{"formula": "ordered Ga₀.₅Al₀.₅N", "sg": "P2/m, No. 10", "xc": "DFT (PBE)", "remark": "doubtful: it includes the strain energy of another functional's geometry", "ΔEf [eV atom⁻¹]": -0.7}
{"formula": "La₂YLuO₆", "sg": "Pm, No. 6", "case": "using the La₂YScO₆ cell parameters", "xc": "DFT (PBE)", "calculated Eg (direct) [eV]": 3.307}
{"formula": "AuAg₂Cd", "sg": "P3m1, No. 156", "xc": "DFT (PBE)", "ρ [g/cc]": 11.67, "average nearest-neighbor distance [Å]": 2.932, "cell length a [Å]": 3.002, "unit cell dimension c [Å]": 9.570, "average of the 12 shortest interatomic distances from the Cd site [Å]": 2.998}
{"formula": "Ba₄Zr₃SnO₁₂", "sg": "P4/mmm, No. 123", "xc": "MACE-MPA-0 (machine-learned potential)", "remark": "without LO-TO splitting", "maximum zone-center phonon frequency (no LO-TO splitting) [cm⁻¹]": 706}
{"formula": "Pt₆GeSi₂", "sg": "P31m, No. 157", "case": "under 6 GPa pressure", "xc": "PET-MAD-S 1.6 (machine-learned potential)", "volume per atom [Å³/atom]": 15}
{"formula": "TiSi2C2Sn", "sg": "P3m1", "xc": "TPSS", "DOS near EF (about ±0.2 eV) [states/eV per atom]": 0.396, "highest spin moment of any atom [μ_B]": 0.290}
{"formula": "Zn5S3Se2", "sg": "I-4m2", "xc": "DFT (PBEsol)", "ΔEf [eV atom⁻¹]": -0.8}
{"formula": "LuRu₃B₂", "sg": "P6/mmm, No. 191", "case": "(0001) biaxial strain, ε = +3%", "xc": "rSCAN", "DOS near EF (about ±0.2 eV) [states/eV per atom]": 0.649}